According to DFT-r2SCAN, the Pd_Au defect (8-fold site) in hexagonal Au5Ca [#191] (1-in-30 replacement) has a lattice constant a of 5.549 Å, a lattice constant c of 4.622 Å, a mean distance from the doped site to its 8 nearest neighbours of 2.758 Å and a change in volume per atom of -0.504 %.

According to DFT-r2SCAN, Se substituting for O in Zr3O [P6322] (1 in 6) has a lattice constant a of 5.711 Å, a lattice constant c of 5.342 Å, a mean distance from the doped site to its 6 nearest neighbours of 2.569 Å and a change in volume per atom of 4.990 %.

According to DFT-r2SCAN, Cu substituting for Pt in Y2PtSi3 [P6/mmm] (1 in 4) has a lattice constant a of 8.070 Å, a lattice constant c of 4.111 Å, a mean distance from the doped site to its 3 nearest neighbours of 2.291 Å and a change in volume per atom of -0.868 %.

At the DFT-r2SCAN level, the Sn_Sb defect (site 3 of 4) in trigonal Al5InAs2Sb4 [#156] (1-in-12 replacement) shows a lattice constant a of 4.274 Å, a lattice constant c of 21.25 Å, a mean distance from the doped site to its 4 nearest neighbours of 2.626 Å and a change in volume per atom of -0.174 %.

At the DFT-PBEsol level, trigonal Cu5Ag4Co3 [#156] shows a lattice constant a of 2.652 Å and a lattice constant c of 25.73 Å.

At the DFT-HSE06 level, monoclinic BiLaO2Se [#11] shows a lattice constant a of 6.830 Å, a lattice constant b of 4.094 Å, a lattice constant c of 7.855 Å, a density of 7.249 g/cm³, a mean distance to the nearest neighbour of 2.463 Å and a β of the conventional cell of 106.8 °.

According to DFT-r2SCAN, the Ta_Cu defect (site 2 of 2) in tetragonal ZnCu2GeTe4 [#82] (1-in-8 replacement) has a lattice constant a of 6.088 Å, a lattice constant c of 12.14 Å, a mean distance from the doped site to its 4 nearest neighbours of 2.638 Å and a change in volume per atom of 3.428 %.

At the DFT-PBEsol level, the P_N defect (site 1 of 2) in rhombohedral In5N3As2 [#166] (dopant: P, 16.7%) shows a lattice constant a of 3.529 Å, a lattice constant c of 47.61 Å, a mean distance from the doped site to its 6 nearest neighbours of 2.652 Å and a change in volume per atom of 4.798 %.

At the DFT-PBEsol level, a film, in (010) orientation, of In2Hf (slab thickness of about 14 Å) shows a lattice constant a of 4.275 Å, a lattice constant b of 4.431 Å, a mean distance to the nearest neighbour of 2.998 Å and a height between the outermost atoms of 11.80 Å.

At the DFT-PBEsol level, the Ga_Ge defect (site 1 of 3) in hexagonal Fe6MnGe6 [#191] (dopant: Ga, 16.7%) shows a lattice constant a of 4.922 Å, a lattice constant c of 7.943 Å, a mean distance from the doped site to its 6 nearest neighbours of 2.446 Å and a change in volume per atom of 0.392 %.

According to DFT-r2SCAN, hexagonal Ni6HfSi4 [#187] has a lattice constant a of 6.524 Å and a lattice constant c of 3.567 Å.

According to DFT-r2SCAN, rhombohedral MoZr2HfC4 [#160] has a lattice constant a of 3.252 Å, a lattice constant c of 31.81 Å, a density of 8.633 g/cm³, a mean distance to the nearest neighbour of 2.285 Å and a shortest distance between two atoms of 2.224 Å.